FeCoNi2 in P4/mmm, neutral Fe-on-Co antisite, 32-atom cell, from the pure elements | PET-OMat-S (machine-learned potential) | formation energy E$_f$: 0.1 eV
As$_3$GaIn$_5$P$_3$ in Pm, neutral indium vacancy (site 4 of 5), pure-element reservoirs, 24-atom supercell | vdW-DF-cx (remark: doubtful: it includes the strain energy of another functional's geometry) | formation energy E$_f$: 3.6 eV
NScZr$_4$ in P$\bar{1}$, neutral zirconium vacancy (14-fold site), pure-element reservoirs, 36-atom supercell | HSE06 (remark: doubtful: it includes the strain energy of another functional's geometry) | formation energy E$_f$: 3.9 eV
As$_2$BaPt$_2$ in I4/mmm, neutral barium vacancy, pure-element reservoirs, 25-atom supercell | HSE06 (remark: doubtful: it includes the strain energy of another functional's geometry) | formation energy E$_f$: 3.9 eV
Cu$_9$In$_2$Mg in C2/m, neutral carbon interstitial, pure-element reservoirs, 36-atom supercell | PBEsol | formation energy E$_f$: 2.4 eV
Ag4CuIn in P4/mmm, neutral Ag vacancy (12-fold site), 24-atom cell, from the pure elements | LDA (remark: doubtful: it includes the strain energy of another functional's geometry) | formation energy E$_f$: 0.8 eV
As$_2$BiSeY$_4$ in P2/m, neutral arsenic vacancy (site 1 of 2), pure-element reservoirs, 32-atom supercell | PET-OMat-S (machine-learned potential) | formation energy E$_f$: 3.8 eV
Ag$_7$Ba$_2$Mg in P$\bar{4}$m2, neutral magnesium-on-silver antisite (site 5 of 5), pure-element reservoirs, 30-atom supercell | PBEsol | formation energy E$_f$: 0.3 eV
ordered Hg$_{0.375}$Zn$_{0.625}$S$_{0.375}$Se$_{0.625}$ in P3m1, neutral selenium-on-zinc antisite (site 4 of 5), pure-element reservoirs, 48-atom supercell | r²SCAN+D4 | formation energy E$_f$: 3.2 eV
AgCu$_6$In in P$\bar{6}$m2, neutral hydrogen interstitial, pure-element reservoirs, 24-atom supercell | MACE-MPA-0 (machine-learned potential) | formation energy E$_f$: 0.2 eV
Rh$_7$Ta in Fm$\bar{3}$m, neutral tantalum-on-rhodium antisite (next to 12 Rh), supercell of 32 atoms, under rhodium-rich conditions | r2SCAN | formation energy E$_f$: 0.0 eV
As$_3$Rb$_2$ in Fmmm, neutral rubidium vacancy (8-fold site), supercell of 30 atoms, under rubidium-rich conditions | LDA (remark: doubtful: it includes the strain energy of another functional's geometry) | formation energy E$_f$: 2.0 eV
Au$_4$BaPd$_2$ in I4/mmm, neutral barium vacancy, pure-element reservoirs, 28-atom supercell | OFR2 (remark: doubtful: it includes the strain energy of another functional's geometry) | formation energy E$_f$: 4.2 eV
AsSSn$_4$Te$_2$ in P2/m, neutral sulfur-on-tellurium antisite (site 1 of 2), pure-element reservoirs, 32-atom supercell | PBEsol | formation energy E$_f$: -0.2 eV
ordered Sr$_{0.25}$Ca$_{0.75}$SnO$_3$ in Pm, neutral oxygen vacancy (site 8 of 8), pure-element reservoirs, 40-atom supercell | LDA (remark: doubtful: it includes the strain energy of another functional's geometry) | formation energy E$_f$: 4.7 eV
ordered Ta$_{0.6}$Nb$_{0.4}$ in I4/mmm, neutral niobium-on-tantalum antisite (next to 8 Nb), supercell of 25 atoms, under niobium-rich conditions | HSE06 (remark: doubtful: it includes the strain energy of another functional's geometry) | formation energy E$_f$: 0.0 eV
ordered Mg$_{0.25}$Cd$_{0.75}$S$_{0.75}$Se$_{0.25}$ in P3m1, neutral cadmium vacancy (site 3 of 3), pure-element reservoirs, 32-atom supercell | HSE06 (remark: doubtful: it includes the strain energy of another functional's geometry) | formation energy E$_f$: 4.4 eV
AgScSe$_4$Sn$_2$ in P2/m, neutral tin vacancy (site 1 of 2), pure-element reservoirs, 32-atom supercell | r²SCAN+SOC (remark: doubtful: it includes the strain energy of another functional's geometry) | formation energy E$_f$: -0.7 eV
HfZr4C5 in C2/m, neutral O interstitial, 30-atom cell, from the pure elements | SevenNet-0 (machine-learned potential) | formation energy E$_f$: 0.0 eV
ordered Sn$_{0.125}$Ge$_{0.75}$Si$_{0.125}$ in Cm, neutral silicon vacancy (next to 4 Ge), pure-element reservoirs, 48-atom supercell | r2SCAN (remark: doubtful: a label or description may not fit the structure that was computed) | formation energy E$_f$: 2.5 eV
AuBa$_2$Pd$_4$Sb$_3$ in P$\bar{4}$m2, neutral palladium vacancy (site 1 of 3), pure-element reservoirs, 30-atom supercell | PET-MAD-S 1.6 (machine-learned potential) | formation energy E$_f$: 1.1 eV
ZrVO4 in P2/c, neutral Zr-on-V antisite, 24-atom cell, from the pure elements | PBEsol | formation energy E$_f$: -2.4 eV
Mo$_3$S$_6$Se$_2$V in P3m1, neutral oxygen interstitial, pure-element reservoirs, 36-atom supercell | rVV10 (remark: doubtful: the cells may differ in a second way, such as a distortion that only some of them made, so their differences needn't come from the stated change) | formation energy E$_f$: -1.0 eV
Au$_3$FrRb$_2$ in P4/mmm, neutral gold vacancy (next to 6 Au and 8 Rb), pure-element reservoirs, 24-atom supercell | HSE06 (remark: doubtful: it includes the strain energy of another functional's geometry) | formation energy E$_f$: 0.2 eV
NbW$_3$ in Fm$\bar{3}$m, neutral tungsten vacancy (next to 4 Nb and 4 W), supercell of 32 atoms, under tungsten-rich conditions | PET-OMat-S (machine-learned potential) | formation energy E$_f$: 3.5 eV
Ca$_2$InPd in P4/mmm, neutral calcium vacancy, pure-element reservoirs, 32-atom supercell | PBEsol (remark: doubtful) | formation energy E$_f$: 1.3 eV
Ir5In2Sn5 in I4mm, neutral In-on-Ir antisite (9-fold site), 36-atom cell, from the pure elements | r2SCAN | formation energy E$_f$: 2.3 eV
MgS$_3$Zn$_2$ in I$\bar{4}$m2, neutral sulfur vacancy (next to 4 Zn), pure-element reservoirs, 30-atom supercell | PET-MAD-S 1.6 (machine-learned potential) | formation energy E$_f$: 4.2 eV
CoFeSn$_4$ in I422, neutral cobalt vacancy, pure-element reservoirs, 24-atom supercell | r2SCAN | formation energy E$_f$: 0.2 eV
AlFeGa in I4mm, neutral iron vacancy, pure-element reservoirs, 27-atom supercell | SevenNet-0 (machine-learned potential) | formation energy E$_f$: 0.5 eV
HfS$_6$SnTi in P3m1, neutral tin-on-titanium antisite, pure-element reservoirs, 36-atom supercell | rVV10 | formation energy E$_f$: 3.0 eV
As$_3$GaIn$_2$ in P2$_1$, neutral gallium-on-indium antisite (site 1 of 2), pure-element reservoirs, 24-atom supercell | r²SCAN+D4 (remark: doubtful: it includes the strain energy of another functional's geometry) | formation energy E$_f$: 0.1 eV